Calculated properties

Compound  System  Functional  Remark  Result
a-InGaZnO₄ (low density, 5.24 g/cc)  Zn atom (bonded to 4 O; 3.96 Å from the defect) at an O vacancy holding one H (charge -1; as H on metal; the missing O was bonded to 1 Ga and 2 Zn; nearest metals Zn at 1.6 Å, Ga at 1.7 Å, Zn at 2.1 Å, Zn at 2.8 Å and Zn at 3.7 Å)  LAK on r²SCAN geometries  such values missed their lab check; a learned potential made the glass; it may ionize in a larger cell; metals trap two of the electrons, and in HSE06 such forms are almost never as stable as charge +1  zinc-67 quadrupolar coupling C_Q 22.1 MHz
amorphous In-Ga-Zn oxide (In:Ga:Zn = 1:1:4)  Zn atom (bonded to 4 O; 3.37 Å from the defect) at interstitial H (charge +1; as a hydroxyl; nearest metals Zn at 2.3 Å, Zn at 2.4 Å, Zn at 2.4 Å, Zn at 2.6 Å and Zn at 2.7 Å)  HSE06 on r²SCAN geometries  such values missed their lab check; a learned potential made the glass; includes a lasting rearrangement of the glass  zinc-67 quadrupolar coupling C_Q 42.9 MHz
a-InZnO (In:Zn = 1:1)  Zn atom (bonded to 4 O; 3.87 Å from the defect) at interstitial H (charge +1; as a hydroxyl; nearest metals Zn at 2.4 Å, In at 2.5 Å, Zn at 2.6 Å, In at 2.7 Å and Zn at 2.7 Å)  r2SCAN meta-GGA  such values missed their lab check; a learned potential made the glass; includes a lasting rearrangement of the glass  zinc-67 quadrupolar coupling C_Q -13.1 MHz; EFG tensor asymmetry 0.54
amorphous 5:1:6 indium-gallium-zinc oxide  Zn atom (bonded to 4 O at 1.91 to 1.97 Å), undefected host, quenched structure no. 2  LAK on r²SCAN geometries  such values missed their lab check; a learned potential made the glass  zinc-67 quadrupolar coupling C_Q -16.8 MHz
amorphous 3:1:2 indium-gallium-zinc oxide  Zn atom (bonded to 4 O at 1.90 to 1.94 Å), undefected host, quenched structure no. 5  LAK on r²SCAN geometries  such values missed their lab check; a learned potential made the glass  zinc-67 quadrupolar coupling C_Q 13.4 MHz
amorphous 1:3:6 indium-gallium-zinc oxide  Zn atom (bonded to 5 O; to 4 O without the defect; 3.63 Å from the defect) at an O vacancy (charge +2; the missing O was bonded to 1 Ga and 3 Zn; nearest metals Zn at 2.0 Å, Zn at 2.5 Å, Zn at 2.7 Å, Ga at 2.8 Å and Ga at 3.1 Å)  LAK on r²SCAN geometries  such values missed their lab check; a learned potential made the glass; includes a lasting rearrangement of the glass  zinc-67 quadrupolar coupling C_Q 23.4 MHz
amorphous 1:2:1 indium-gallium-zinc oxide  Zn atom (bonded to 4 O; 2.46 Å from the defect) at interstitial H (charge +1; as a hydroxyl; nearest metals Zn at 2.5 Å, Zn at 2.5 Å, Zn at 2.5 Å, Ga at 3.2 Å and Ga at 3.2 Å)  HSE06 on r²SCAN geometries  such values missed their lab check; a learned potential made the glass  zinc-67 quadrupolar coupling C_Q -25.4 MHz
a-InZnO (In:Zn = 1:3)  Zn atom (bonded to 5 O; 3.17 Å from the defect) at an O vacancy holding one H (charge +1; as H on metal; the missing O was bonded to 2 In and 2 Zn; nearest metals In at 2.1 Å, Zn at 2.2 Å, In at 2.5 Å, Zn at 2.7 Å and Zn at 2.7 Å)  LAK on r²SCAN geometries  such values missed their lab check; a learned potential made the glass  zinc-67 quadrupolar coupling C_Q 22.2 MHz
a-InZnO (In:Zn = 1:2)  Zn atom (with a share of the trapped electrons; neighbours O at 1.93, 1.98 and 2.01 Å; nearest metal In at 2.77 Å; 2.1 Å from the defect) at an O vacancy (charge 0; the missing O was bonded to 3 In and 1 Zn; nearest metals In at 1.2 Å, Zn at 2.1 Å, In at 2.3 Å, In at 3.1 Å and In at 3.2 Å)  LAK on r²SCAN geometries  such values missed their lab check; a learned potential made the glass; the structure isn't a minimum in HSE06  zinc-67 quadrupolar coupling C_Q 17.8 MHz; EFG tensor asymmetry 0.19